DFT results

Crystal, Space group, Case, Method, Remark, Result, experimental value
Zn2Si2AsP2Sb, P1, -, DFT-r2SCAN, -, hole effective mass (harmonic mean over directions) 0.207 mₑ, -
GaCl3, P21/c, at 8 GPa, DFT (LDA), -, hole effective mass (harmonic mean over directions) 1.191 mₑ, -
Cs4Au2BiP, Amm2, -, rSCAN, -, hole effective mass (harmonic mean over directions) 1.027 mₑ, -
RbY2TlSe4, P-6m2, -, DFT-PBEsol, -, hole effective mass (harmonic mean over directions) 0.599 mₑ, -
MgPb3Se4, P-43m, -, mBEEF, -, hole effective mass (harmonic mean over directions) 0.568 mₑ, -
SnGe3O8, C2/m, -2% uniaxial deformation along [100], DFT-PBEsol, -, hole effective mass (harmonic mean over directions) 1.540 mₑ; E_strain 2.221 meV atom⁻¹; uniaxial normal stress (compression negative) -3.275 GPa, -
Ca2TeF2, P-3m1, -, DFT-PBEsol, doubtful, hole effective mass (harmonic mean over directions) 0.569 mₑ, -
B2PAs, I-42d, +0.8% uniaxial strain along [001], DFT-PBEsol, -, hole effective mass (harmonic mean over directions) 0.263 mₑ; E_strain 0.604 meV atom⁻¹; uniaxial normal stress (compression negative) 2.242 GPa, -
Sr5PbSe6, P-31m, -, WC, -, hole effective mass (harmonic mean over directions) 0.575 mₑ, -
Sn2SSe, -, "nanosheet, in-plane strain: +0.75%, biaxial", DFT-PBEsol, -, hole effective mass (harmonic mean over directions) 0.159 mₑ; E_strain 0.891 meV atom⁻¹; avg. in-plane σ2D (tension > 0) 0.455 N/m, -
marcasite iron(II) disulfide, -, -1.2% uniaxial deformation along [010], optB88-vdW, -, hole effective mass (harmonic mean over directions) 0.738 mₑ, -
neon, Im-3m, -, PBEsol+D3(BJ), doubtful, hole effective mass (harmonic mean over directions) 7.407 mₑ, -
SrAl2TiO6, R32, with the lattice vectors of SrAl2ZrO6, DFT-r2SCAN, -, hole effective mass (harmonic mean over directions) 1.387 mₑ, -
PbAg2GeS3Se, P2_1, -, DFT-r2SCAN, -, hole effective mass (harmonic mean over directions) 0.439 mₑ, -
anatase TiO2, I41/amd, +1.12% shear strain between [001] and [100], GLLB-SC, -, hole effective mass (harmonic mean over directions) 1.843 mₑ, "unstrained TiO2 (anatase, I41/amd): hole mass = 0.8 m_e"
C2H7N3S2, P-1, -, r²SCAN+D3(BJ), doubtful, hole effective mass (harmonic mean over directions) 4.755 mₑ, -
CsZnP, P-6m2, -, r²SCAN+D3(BJ), -, hole effective mass (harmonic mean over directions) 0.263 mₑ, -
Sr2NiH4, I4/mmm, -, vdW-DF-cx, doubtful: the gap is so narrow that the bands may be inverted, hole effective mass (harmonic mean over directions) 0.356 mₑ, -
Mo3WO12, Cm, +1% isotropic strain within the (001) plane, DFT (LDA), doubtful, hole effective mass (harmonic mean over directions) 1.717 mₑ, -
sulfur, Cmcm, -, vdW-DF2, doubtful, hole effective mass (harmonic mean over directions) 1.058 mₑ, -
Pb3CdSeTe3, Cm, +3% biaxial strain in the (001) plane, GLLB-SC, doubtful, hole effective mass (harmonic mean over directions) 0.305 mₑ, -
RbMg4Sb3, P4/mmm, +0.5% uniaxial deformation along [001], AM05, -, hole effective mass (harmonic mean over directions) 0.548 mₑ; E_strain 0.064 meV atom⁻¹; uniaxial normal stress (compression negative) 0.143 GPa, -
MnGe7SeTe7, Cm, -, DFT-PBEsol, doubtful: the gap is so narrow that the bands may be inverted, hole effective mass (harmonic mean over directions) 0.150 mₑ, -
zinc oxide, P3m1, -, mBJ, -, hole effective mass (harmonic mean over directions) 1.050 mₑ; median of the optical transition energies 11.23 eV, ZnO (P63mc): hole mass = 0.59 m_e (overall value)